rhombohedral La<sub>3</sub>CaBa<sub>4</sub>Te<sub>8</sub> in R-3m / r2SCAN+rVV10 / absorption of a small sphere in water (400 to 700 nm): 3.3 μm²/μm³ / absorption of a small sphere in water (700 to 1350 nm): 20 μm²/μm³
La6BiAs3Te2 in C2/m / r2SCAN+rVV10 / field gradient Vzz (Bi): 3.95 ×10²¹ V/m² / field gradient's asymmetry (Bi): 0.37 / quadrupole coupling size (Bi): 40.4 MHz / highest NQR line (Bi): 6.65 MHz / field gradient Vzz (Te): -1.41 ×10²¹ V/m² / field gradient's asymmetry (Te): 0.79
tetragonal AlPt<sub>2</sub>CaGe in P4/nmm / r2SCAN / nearest neighbours (Pt–Ge): 2.49 Å / nearest neighbours (Pt–Al): 2.53 Å / nearest neighbours (Ca–Ge): 3.17 Å
tetragonal AlGaCr in P4<sub>2</sub>/mmc / r2SCAN / states at the Fermi level per eV per atom of its element (Cr 3d): 0.84 / states at the Fermi level per eV per atom of its element (Ga 4s): 0.054 / states at the Fermi level per eV per atom of its element (Ga 4p): 0.27 / states at the Fermi level per eV per atom of its element (Al 3p): 0.21
triclinic C<sub>12</sub>H<sub>10</sub>Cl<sub>2</sub>HgN<sub>2</sub>O<sub>4</sub> in P-1 / r2SCAN+rVV10 / elastic constant (C44): 13.3 GPa / elastic constant (C55): 4.9 GPa / elastic constant (C66): 8.9 GPa / elastic constant (C14): -4.4 GPa / elastic constant (C15): 1.7 GPa / elastic constant (C16): -1.9 GPa
tetragonal NpCaLi<sub>2</sub>S<sub>4</sub> in I-4m2 / HSE06 / theoretical band gap: 2.35 eV
trigonal Pa<sub>2</sub>O<sub>2</sub>Se in P-3m1 / r2SCAN / electrons per atom (filled shells, Se 4p): 4.2 / band centre from the Fermi level (filled shells, Se 4p): -4.85 eV
rhombohedral AcKPo<sub>2</sub> in R-3m / r2SCAN+rVV10 shifted to the HSE06 gap / refractive index at 589 nm (across c): 2.97 / refractive index at 589 nm (along c): 2.69
rhombohedral SnCdF<sub>6</sub> in R-3 / r2SCAN / gap slope with pressure: 9.0 meV/GPa / theoretical gap slope with log volume: -0.13 eV / theoretical least direct gap slope with log volume: -0.11 eV / hydrostatic bulk modulus: 14.4 GPa
Cm2GeMoO8 in I-4 / r2SCAN shifted to the HSE06 gap / onset of direct absorption at 1 per μm: 3.84 eV / theoretical onset above band gap: 0.13 eV / onset of direct absorption at 10 per μm: 3.92 eV / direct absorption at 589 nm: 0.00 per μm / efficiency of an ideal solar cell 0.5 μm thick by direct absorption: 0.2 %
C10H15Cl2N3Zn in P-1 / r2SCAN+rVV10 / distance to the next valence band: 0.00 eV
Hf5ZrN6 in C2/m / r2SCAN / states at the Fermi level: 0.29 per eV per atom
monoclinic Al<sub>2</sub>GaBa<sub>2</sub> in C2/m / r2SCAN / nearest neighbours (Ga–Al): 2.60 Å / nearest neighbours (Ba–Al): 3.45 Å
tetragonal Zn<sub>9</sub>Au<sub>2</sub>Ba in I4<sub>1</sub>/amd / r2SCAN / theoretical band gap with spin-orbit coupling: 0.00 eV
orthorhombic ZnCo<sub>3</sub>Zr<sub>8</sub> in C222 / r2SCAN / mean Bader charge (Zr): 0.79 e / mean Bader charge (Co): -1.64 e / mean Bader charge (Zn): -1.39 e
monoclinic PuTl<sub>2</sub>SbSe<sub>4</sub> in P2/m / r2SCAN+rVV10 / formation energy: -0.89 eV per atom